Q: What does PBEsol give for Mg₅OSe₄ (I-4m2)?
A: The ΔEf is -1.43 eV atom⁻¹.

Q: What does HSE06 give for K₆Au₂IBr₃ (C2) (remark: doubtful: it includes the strain energy of another functional's geometry)?
A: The ΔEf is -1.30 eV atom⁻¹.

Task: estimate the PBEsol result for Zr₃HfN₄ (Pmm2).
Answer: ΔEf -1.88 eV atom⁻¹

Q: What does r²SCAN+SOC give for HgPb₃Se₃Te (R3m)?
A: The ΔEf is -0.37 eV atom⁻¹.

Task: estimate the HSE06 result for potassium nitrite (Cm).
Answer: ΔEf -0.93 eV atom⁻¹
Experiment gives it a formation enthalpy of -370.2 kJ/mol (monoclinic, 298 K).

Task: estimate the rVV10 result for BiSb₃SeTe₅ (R3m).
Answer: ΔEf -0.18 eV atom⁻¹

Task: estimate the r2SCAN result for Ba₂PdO₄ (Cmmm).
Answer: ΔEf -1.81 eV atom⁻¹

Q: What does r²SCAN+rVV10 give for Ag₂NiSi (P6₃/mmc)?
A: The ΔEf is 0.06 eV atom⁻¹.